Computed values

- GaN, magnesium atom occupying a gallium lattice site neighboring a magnesium atom occupying a gallium lattice site, in its lowest form at each charge: HSE (remark: the pair may not be bound; not checked against measurements) lowest principal value of the force dipole tensor at defect charge q = -2, Fermi level at the top of the valence band (positive when it dilates the crystal) 7.5 eV, middle eigenvalue of the elastic dipole tensor, charge state -2, EF at the valence band maximum (positive for lattice expansion) 7.7 eV, P1 in the -2 charge state for EF = Ev (elastic dipole principal values ordered P1 ≥ P2 ≥ P3, positive for dilatation of the crystal) 9.5 eV
- zinc-blende ZnS (F-43m), Mg on Zn's site, with the pure elements as reservoirs: r2SCAN with HSE06 band edges (remark: not checked against measurements) defect formation energy E^f for a mid-gap Fermi level -1.22 eV, equilibrium charge state for a mid-gap Fermi level 0.00 e
- isolated slab with 6 metal-atom layers built from bulk P21/c HfO₂ in the (111) orientation, bare, doped with 1 La for Hf and 1 interstitial H per 49 Å² cell, dopants in the middle layers: r2SCAN+rVV10 (remark: not checked against measurements) mean effective co-ordination number of lanthanum 6.6, mean La bond distance 2.364 Å, average net Bader charge per La atom 2.15 e, shortest lanthanum–hydrogen distance 3.93 Å, average change in bond vectors far from the dopants 0.03 Å
- the reaction CH3CH2OH* → CH3CH2O* + H* on Rh(111) precovered with 3.0 CH2CHCH2 per nm², 1.01 nm² cell: r2SCAN+rVV10//rev-vdW-DF2 (remark: the same calculation in rev-vdW-DF2 missed its lab check on clean surfaces' barriers; any barrier to entering the layer is left out; the slab's lower magnetic state isn't used) apparent activation energy relative to the gas-phase reactant -0.09 eV
- Nb₄N₃ (I4/mmm), chlorine interstitial defect, most stable site, Cl next to 6 Nb and 12 N: r²SCAN shortest Cl-Nb interatomic distance 2.51 Å, shortest Cl-N interatomic distance 3.05 Å, distance between the Cl atom and the closest Nb site of the perfect lattice 2.07 Å
- amorphous InGaO_x (In/Ga = 1/2), O atom (bonded to 1 In and 2 Ga; 3.05 Å from the defect) at an O vacancy (charge 0; the missing O was bonded to 3 Ga; nearest metals Ga at 1.6 Å, Ga at 2.0 Å, Ga at 2.1 Å, In at 3.3 Å and Ga at 3.4 Å): LAK on r2SCAN geometries (remark: such values missed their lab check; a learned potential made the glass; includes a lasting rearrangement of the glass) ¹⁷O quadrupolar coupling constant C_Q 5.05 MHz
- interstitial F in amorphous InGaZnO4, at a site where it rests at charge -1 as a fluoride ion, with F bonded to Zn at 1.98 Å, Zn at 2.10 Å, Zn at 2.28 Å, Fermi level at the conduction band minimum, against ½F2: HISS (remark: a learned potential made the glass; not checked against measurements; one site in one model) formation energy in charge state -1 -4.29 eV
- AlNi (Pm-3m), F randomly substituted for Ni, 11.8 per 100 lattice sites, or 24% of the Ni sites: GGA-PBEsol (remark: the lattice partly rebuilt itself on relaxing) typical F–F nearest-neighbor distance 2.34 Å, typical distance d(F–Ni) to the closest Ni atom 2.69 Å, typical distance d(F–Al) to the closest Al atom 1.87 Å, typical Ni–Ni nearest-neighbor distance 2.74 Å, typical distance d(Ni–Al) to the closest Al atom 2.41 Å, typical Al–Al nearest-neighbor distance 2.77 Å
- non-crystalline In–Ga–Zn oxide with [In]:[Ga]:[Zn] = 2:1:2, O atom (bonded to 1 In, 1 Ga and 1 Zn; 2.79 Å from the defect) at an O vacancy (charge +2; the missing O was bonded to 2 In and 1 Ga; nearest metals Ga at 2.0 Å, In at 2.4 Å, In at 2.4 Å, Zn at 3.1 Å and Ga at 3.3 Å): HSE06 on r2SCAN geometries (remark: such values missed their lab check; a learned potential made the glass) ¹⁷O quadrupolar coupling constant C_Q 5.76 MHz
- baddeleyite-type HfO₂, niobium atom occupying a hafnium lattice site neighboring a vacant oxygen site, charge -3, spin 1, on the O site with 3 Hf at a mean 2.08 Å, about C1 symmetry, nucleus: Nb with 4 O at 2.10 to 2.24 Å and 1 Hf at 2.78 Å, part of the defect and with the most spin: r2SCAN on HSE06 geometries (remark: not checked against measurements; the ground state is unsure) CQ(⁹³Nb) -77.6 MHz
- bare (0001)-oriented titanium surface, surface Ti atom (bonded to H and 9 Ti, and to O of the adsorbate; level with the adsorbate-free surface's top heavy atom) beside reacted MeOH (split into CH3O (on Ti) and H (on Ti)), coverage 0.84 per nm²: RPBE ΔSCF on r2SCAN+rVV10 geometries (remark: its lab check passed, but had no case like this; other products may be lower) Ti 2p3/2 binding energy (referenced to the Fermi level, calibrated to one measured line) 453.84 eV, Ti 2p3/2 chemical shift referenced to the substrate's own Ti 2p3/2 line 0.10 eV
- SiC (P6₃mc), boron interstitial at the 90-degree Si-core basal-plane Shockley partial, 4H polytype, Burgers vector 1/3⟨1-100⟩, line along ⟨11-20⟩, glide plane (0001), core structure: glide set, with the single-period reconstruction, one defect per 12.3 Å of line: r²SCAN (remark: not checked against measurements) ε(+1/0) − E_VBM,bulk at the core 1.19 eV, ε(0/-1) − E_VBM,bulk at the core 1.55 eV, charge transition level ε(+3/+2) in the bulk, relative to the VBM 0.56 eV, charge transition level ε(+2/+1) in the bulk, relative to the VBM 1.12 eV, charge transition level ε(+1/-1) in the bulk, relative to the VBM 2.16 eV
- amorphous SiO₂ with an areal OH density of 4.1 groups/nm², reaction O-H* + O-GeH3* → (O)2GeH2* + H2 (later ligand exchange; following O-H* + Ge2H6 → O-GeH3* + GeH4; the grafted Ge is bonded to one O of the surface; GeH3 = germyl), 1.45 nm² cell: HSE06-D3(BJ)//r2SCAN+rVV10 (remark: not checked against measurements; may be largely strain; one patch of a glass that a learned potential made) reaction energy to the separated products 0.63 eV, pre-desorption reaction energy (to adsorbed products) 0.53 eV, energy cost of desorbing the gaseous product from the surface 0.10 eV
- non-crystalline In–Ga–Zn oxide with [In]:[Ga]:[Zn] = 3:1:1, Zn atom (with a share of the trapped electrons; neighbours O at 2.07, 2.14, 2.19 and 2.27 Å; nearest metal Zn at 2.73 Å; 1.46 Å from the defect) at an O vacancy (charge 0; the missing O was bonded to 2 In and 2 Zn; nearest metals Zn at 1.4 Å, Zn at 1.5 Å, In at 2.4 Å, In at 2.6 Å and Zn at 3.6 Å): HSE06 ΔSCF on r2SCAN geometries (remark: not checked against measurements; a learned potential made the glass) zinc 2p core-level binding energy minus its mean value in the film without defects 0.33 eV
- SiH₄ on N(CH₃)₂-covered, Si-terminated NbSi₂(10-12) (N(CH₃)₂ coverage 3.9 nm⁻²), 1.53 nm² cell: RPBE//rev-vdW-DF2 (remark: the same calculation in rev-vdW-DF2 missed its lab check on clean surfaces; the layer rearranges into a higher form than its reference, and a lower one may exist; it may split as it lands; an adsorbed state may be short-lived) ΔE_ads relative to the clean surface (positive = weaker adsorption) 0.84 eV
- free-standing (011) slab of polar orthorhombic (Pca21) Hf₀.₅Zr₀.₅O₂ with 8 cation layers, polar axis c, Hf and Zr in alternate planes, at -1.5% biaxial strain, bare: LDA on r2SCAN+rVV10 geometries (remark: not checked against measurements; it may have no barrier to the lower form; only metastable) vacuum-level shift on going from the negatively to the positively polarised face -1.85 eV